DFT results

bixbyite Y2O3, fluorine-germanium pair (F(O)–Ge(Y)), charge -1, spin 1/2, on the Y site with 6 O at a mean 2.28 Å, about C1 symmetry, nucleus: Y with 6 O at 2.28 to 2.32 Å, 3.29 Å from the atom with the most spin by HSE (remark: the isotropic part lacks core polarization) -> smallest-magnitude principal value of the ⁸⁹Y hyperfine tensor 0.68 MHz, ⁸⁹Y HFC principal value (middle in magnitude) 1.15 MHz, ⁸⁹Y principal hyperfine coupling constant (largest in magnitude) -1.40 MHz